First-principles data

With r²SCAN, we obtain for a Zn atom (neighbours O at 2.00, 2.00, 2.03 and 2.08 Å; nearest metal Zn at 2.91 Å; 3.36 Å from the defect) at an O vacancy holding one H (charge 0; as H on metal; the missing O was bonded to 2 Ga and 1 Zn; nearest metals Ga at 1.7 Å, Zn at 2.0 Å, Ga at 2.9 Å, Zn at 3.0 Å and Zn at 3.3 Å) in amorphous gallium-zinc oxide (1:5 Ga:Zn) (remark: not checked against measurements; a learned potential made the glass; it may ionize in a larger cell; the isotropic part lacks core polarization; this form is never the stable one in HSE06) a zinc-67 isotropic hyperfine constant of 46.8 MHz, a ⁶⁷Zn hyperfine coupling A_xx (smallest-magnitude principal value) of 42.7 MHz, an intermediate-magnitude ⁶⁷Zn A-tensor principal component of 46.4 MHz and a largest-magnitude ⁶⁷Zn A-tensor principal component of 51.2 MHz.
Calculations on a Zn atom (neighbours O at 1.89 and 1.92 Å; nearest metal Zn at 2.45 Å; 2.24 Å from the defect) with the most spin in its sphere at an O vacancy holding one H (charge 0; as H on metal; the missing O was bonded to 1 In and 2 Zn; nearest metals Zn at 1.5 Å, Zn at 2.2 Å, In at 2.3 Å, Ga at 3.0 Å and Zn at 3.4 Å) in low-density a-InGaZnO4 model with ρ = 5.53 g·cm⁻³ with r²SCAN (remark: not checked against measurements; a learned potential made the glass; it may ionize in a larger cell; the isotropic part lacks core polarization; this form is never the stable one in HSE06) yield a zinc-67 isotropic hyperfine constant of 437 MHz, a ⁶⁷Zn hyperfine coupling A_xx (smallest-magnitude principal value) of 425 MHz, an intermediate-magnitude ⁶⁷Zn A-tensor principal component of 430 MHz and a largest-magnitude ⁶⁷Zn A-tensor principal component of 457 MHz.